Computed values

a-InGaZnO (In:Ga:Zn = 5:1:6), O atom (of a hydroxyl; neighbours Zn at 2.10 Å (which has 4 O), In at 2.28 Å (5 O), In at 2.36 Å (6 O); H at 0.998 Å; 1.0 Å from the defect) at interstitial H (charge +1; as a hydroxyl; nearest metals Zn at 2.5 Å, In at 2.6 Å, In at 2.7 Å, In at 3.1 Å and Ga at 3.2 Å), 1 eV broadening, energy scale calibrated to ZnO's measured peak / r²SCAN with half a core hole (remark: such values missed their lab check; a learned potential made the glass) / onset of the O K-edge absorption (where the cross-section reaches 0.25 Mb) 532.65 eV / centroid of the O K-edge absorption (over 528 to 548 eV) 539.90 eV / peak energy of the O K-edge absorption (1st of 3 peaks) 535.4 eV / peak energy of the O K-edge absorption (2nd of 3 peaks) 539.5 eV / peak energy of the O K-edge absorption (3rd of 3 peaks) 541.6 eV
InGaZnO4 (amorphous, quench rate = 3 K/ps), O atom (neighbours Ga at 1.82 Å (which has 4 O), Zn at 1.98 Å (5 O), Zn at 2.03 Å (4 O), In at 2.24 Å (6 O); 2.3 Å from the defect) at an O vacancy (charge +2; the missing O was bonded to 2 Ga and 2 Zn; nearest metals Ga at 2.1 Å, Zn at 2.2 Å, Zn at 2.3 Å, Ga at 2.3 Å and In at 3.4 Å), 1 eV broadening, energy scale calibrated to ZnO's measured peak / r²SCAN with half a core hole (remark: such values missed their lab check; a learned potential made the glass) / onset of the O K-edge absorption (where the cross-section reaches 0.25 Mb) 531.91 eV / centroid of the O K-edge absorption (over 528 to 548 eV) 539.42 eV / peak energy of the O K-edge absorption (1st of 2 peaks) 534.8 eV / peak energy of the O K-edge absorption (2nd of 2 peaks) 541.1 eV
In2O3 (amorphous), O atom (of a hydroxyl; neighbours In at 2.18 Å (which has 5 O), In at 2.19 Å (5 O), In at 2.29 Å (7 O); H at 1.001 Å; 1.0 Å from the defect) at interstitial H (charge +1; as a hydroxyl; nearest metals In at 2.5 Å, In at 2.5 Å, In at 2.7 Å, In at 2.8 Å and In at 2.9 Å), 1 eV broadening, energy scale calibrated to ZnO's measured peak / LAK with a full core hole on r²SCAN geometries (remark: such values missed their lab check; a learned potential made the glass) / onset of the O K-edge absorption (where the cross-section reaches 0.25 Mb) 533.27 eV / centroid of the O K-edge absorption (over 528 to 548 eV) 539.72 eV / peak energy of the O K-edge absorption (1st of 2 peaks) 534.9 eV / peak energy of the O K-edge absorption (2nd of 2 peaks) 538.9 eV
a-InGaZnO (In:Ga:Zn = 2:1:1), O atom (neighbours Zn at 1.87 Å (which has 4 O), In at 2.16 Å (6 O), In at 2.25 Å (5 O), In at 2.26 Å (5 O); 2.75 Å from the defect) at an O vacancy (charge +2; the missing O was bonded to 3 In and 1 Zn; nearest metals In at 2.2 Å, In at 2.2 Å, In at 2.4 Å, Zn at 2.9 Å and In at 3.6 Å), 1 eV broadening, energy scale calibrated to ZnO's measured peak / LAK with a full core hole on r²SCAN geometries (remark: such values missed their lab check; a learned potential made the glass; includes a lasting rearrangement of the glass) / onset of the O K-edge absorption (where the cross-section reaches 0.25 Mb) 531.47 eV / centroid of the O K-edge absorption (over 528 to 548 eV) 538.49 eV / peak energy of the O K-edge absorption (1st of 4 peaks) 533.8 eV / peak energy of the O K-edge absorption (2nd of 4 peaks) 538.4 eV / peak energy of the O K-edge absorption (3rd of 4 peaks) 541.8 eV / peak energy of the O K-edge absorption (4th of 4 peaks) 543.6 eV
a-InGaZnO (In:Ga:Zn = 10:1:1), O atom (neighbours In at 2.11 Å (which has 6 O), In at 2.12 Å (6 O), In at 2.14 Å (5 O), In at 2.32 Å (6 O); 3.54 Å from the defect) at an O vacancy (charge +2; the missing O was bonded to 3 In; nearest metals In at 1.9 Å, In at 2.2 Å, In at 2.6 Å, In at 3.5 Å and In at 3.7 Å), 1 eV broadening, energy scale calibrated to ZnO's measured peak / r²SCAN with a full core hole (remark: such values missed their lab check; a learned potential made the glass; the structure isn't a minimum in HSE06; includes a lasting rearrangement of the glass) / onset of the O K-edge absorption (where the cross-section reaches 0.25 Mb) 531.75 eV / centroid of the O K-edge absorption (over 528 to 548 eV) 538.40 eV / peak energy of the O K-edge absorption (1st of 2 peaks) 533.7 eV / peak energy of the O K-edge absorption (2nd of 2 peaks) 538.7 eV
a-InGaZnO (In:Ga:Zn = 1:3:6), O atom (neighbours Ga at 1.81 Å (which has 4 O), Zn at 1.88 Å (4 O), Zn at 1.91 Å (4 O); 2.96 Å from the defect) at an O vacancy (charge +2; the missing O was bonded to 1 Ga and 3 Zn; nearest metals Zn at 2.0 Å, Zn at 2.5 Å, Zn at 2.7 Å, Ga at 2.8 Å and Ga at 3.1 Å), 1 eV broadening, energy scale calibrated to ZnO's measured peak / LAK with a full core hole on r²SCAN geometries (remark: such values missed their lab check; a learned potential made the glass; includes a lasting rearrangement of the glass) / onset of the O K-edge absorption (where the cross-section reaches 0.25 Mb) 531.76 eV / centroid of the O K-edge absorption (over 528 to 548 eV) 538.89 eV / peak energy of the O K-edge absorption (1st of 3 peaks) 534.3 eV / peak energy of the O K-edge absorption (2nd of 3 peaks) 537.8 eV / peak energy of the O K-edge absorption (3rd of 3 peaks) 543.4 eV
amorphous In-Zn oxide (In:Zn = 1:1), O atom (neighbours Zn at 1.87 Å (which has 4 O), Zn at 1.91 Å (4 O), In at 2.00 Å (5 O)), defect-free, quenched sample 1, 1 eV broadening, energy scale calibrated to ZnO's measured peak / r²SCAN with half a core hole (remark: such values missed their lab check; a learned potential made the glass) / onset of the O K-edge absorption (where the cross-section reaches 0.25 Mb) 531.29 eV / centroid of the O K-edge absorption (over 528 to 548 eV) 538.81 eV / peak energy of the O K-edge absorption (1st of 3 peaks) 533.4 eV / peak energy of the O K-edge absorption (2nd of 3 peaks) 535.3 eV / peak energy of the O K-edge absorption (3rd of 3 peaks) 537.7 eV
a-InGaZnO (In:Ga:Zn = 3:1:1), O atom (neighbours Zn at 1.95 Å (which has 4 O), Zn at 1.96 Å (4 O), Zn at 2.05 Å (4 O), In at 2.23 Å (6 O); 2.9 Å from the defect) at an O vacancy (charge +2; the missing O was bonded to 2 In and 2 Zn; nearest metals In at 2.0 Å, Zn at 2.3 Å, Zn at 2.3 Å, In at 3.0 Å and Zn at 3.4 Å), 1 eV broadening, energy scale calibrated to ZnO's measured peak / r²SCAN with a full core hole (remark: such values missed their lab check; a learned potential made the glass; includes a lasting rearrangement of the glass) / onset of the O K-edge absorption (where the cross-section reaches 0.25 Mb) 532.06 eV / centroid of the O K-edge absorption (over 528 to 548 eV) 538.50 eV / peak energy of the O K-edge absorption (1st of 4 peaks) 534.6 eV / peak energy of the O K-edge absorption (2nd of 4 peaks) 538.1 eV / peak energy of the O K-edge absorption (3rd of 4 peaks) 541.4 eV / peak energy of the O K-edge absorption (4th of 4 peaks) 544.4 eV